Calculated properties

amorphous InGaZnO4, O atom (bonded to 3 In; to 2 In and 1 Zn without the defect; 2.19 Å from the defect) at an O vacancy holding two H (charge +2; as one H on metal and a hydroxyl; the missing O was bonded to 3 In; nearest metals In at 2.0 Å, In at 2.1 Å, In at 2.3 Å, Zn at 3.1 Å and In at 3.2 Å) by r2SCAN (remark: not checked against measurements; a learned potential made the glass; without the cell's charged background, about 0.2 eV higher per unit of positive charge; with the core hole its sign may differ) -> initial-state O 1s binding-energy shift (relative to its element's mean in the defect-free film) -0.60 eV, initial-state O 1s binding-energy shift (relative to the same atom without the defect) 0.34 eV